When a neutral Pt vacancy (site 2 of 4) in Pt2Se3Te (space group P3m1) (36-atom cell) is calculated with rVV10, the density of states within about 0.4 eV of the Fermi level is 0.381 states/eV per atom.